r²SCAN+SOC run on CaZnAuAl (space group Cmc21, no. 36) finished: volume = 19.6 Å³/atom
DFT (PBEsol) run on BaSr2FeO5 (space group Immm, no. 71) finished: density of states within about 0.4 eV of the Fermi level = 0.330 states/eV per atom, spin polarisation near the Fermi level = -82.97 %
DFT (r2SCAN) run on ZnO (space group F-43m), -2.4% uniaxial strain along [110], other dimensions held finished: lowest optical phonon at the zone centre (negative if imaginary) = 402.9 cm⁻¹
DFT-LDA run on Cs2KAl3Bi3H3 (space group R3, no. 146) finished: longitudinal speed of sound in a polycrystal = 3.151 km/s, transverse speed of sound in a polycrystal = 1.838 km/s, elastic Debye temperature = 202.6 K